Within PBEsol on HSE06 geometries, the Sn_{Ge}–H_{i} complex in α-Ge (at the measured lattice, charge 0, spin 1/2, about C3v symmetry, nucleus: H with 1 Ge at 1.64 Å, part of the defect, 4.48 Å from the atom with the most spin) (remark: this charge is never the stable one; not a gapped ground state in this method; sensitive to the k-mesh) is found to have a ¹H isotropic hyperfine coupling constant of 83.2 MHz, a T(¹H) (A∥ = A_iso + 2T) of 0.06 MHz and a spin density integrated over the atom's Voronoi cell of 0.046 electrons.